First-principles data

[r²SCAN+SOC] LaCuGa in P31m, neutral Cu vacancy (next to 3 Ga and 6 La), pure-element reservoirs, 27-atom supercell (remark: doubtful: it includes the strain energy of another functional's geometry): defect formation enthalpy ΔHf = 0.09 eV
[SevenNet-l3i5 (machine-learned potential)] Sr3RhIn3Sn2 in P31m, neutral Sn vacancy, pure-element reservoirs, 27-atom supercell: defect formation enthalpy ΔHf = 0.64 eV
[r2SCAN] LaZnSi in P63/mmc, neutral interstitial Zn, pure-element reservoirs, 24-atom supercell: defect formation enthalpy ΔHf = 1.27 eV
[r2SCAN] MgZr3Pt2PdIn2 in Cm, neutral antisite In on the Zr sublattice (13-fold site), pure-element reservoirs, 27-atom supercell: defect formation enthalpy ΔHf = 1.33 eV
[HSE06] Cu9ZnGa2 in P4/mmm, neutral Cu-on-Ga antisite, 48-atom cell, from the pure elements (remark: doubtful: it includes the strain energy of another functional's geometry): defect formation enthalpy ΔHf = 0.35 eV
[r²SCAN+D4] Cs2AgAs in Cmcm, neutral antisite Cs on the Ag sublattice, pure-element reservoirs, 32-atom supercell: defect formation enthalpy ΔHf = 1.45 eV
[PBEsol] TiWN2 in P3m1, neutral N vacancy (next to 4 Ti), pure-element reservoirs, 32-atom supercell: defect formation enthalpy ΔHf = 3.36 eV
[HSE06] Au8Al in C2/m, neutral C in an interstitial position, 27-atom simulation cell, Au-rich chemical potentials (remark: doubtful: it includes the strain energy of another functional's geometry): defect formation enthalpy ΔHf = 4.26 eV
[r2SCAN] Sc4IrCo2 in R-3m, neutral Co vacancy, pure-element reservoirs, 28-atom supercell: defect formation enthalpy ΔHf = 0.43 eV
[vdW-DF-C09] LaIr3Zn2 in P6/mmm, neutral B in an interstitial position, pure-element reservoirs, 36-atom supercell (remark: doubtful: it includes the strain energy of another functional's geometry): defect formation enthalpy ΔHf = -0.29 eV
[PBEsol] Ba3CoTa2O9 in P-3m1, neutral Co-on-Ta antisite, 30-atom cell, from the pure elements: defect formation enthalpy ΔHf = 7.78 eV
[PBEsol] BaCaIr2N2 in P-4m2, neutral interstitial N, pure-element reservoirs, 24-atom supercell: defect formation enthalpy ΔHf = 0.94 eV
[HSE06] Ta3Mo3C4 in P4mm, neutral Ta vacancy (site 1 of 3), pure-element reservoirs, 40-atom supercell (remark: doubtful: it includes the strain energy of another functional's geometry): defect formation enthalpy ΔHf = 4.73 eV
[PBEsol] Ti6PtTe2 in P-62m, neutral Ti vacancy (11-fold site), pure-element reservoirs, 27-atom supercell: defect formation enthalpy ΔHf = 1.45 eV
[SevenNet-0 (machine-learned potential)] CaLa4Te5 in I4/mmm, neutral antisite La on the Ca sublattice, pure-element reservoirs, 50-atom supercell: defect formation enthalpy ΔHf = 0.24 eV
[r2SCAN] CaFeB in P4/nmm, neutral Ca vacancy, pure-element reservoirs, 24-atom supercell: defect formation enthalpy ΔHf = 2.16 eV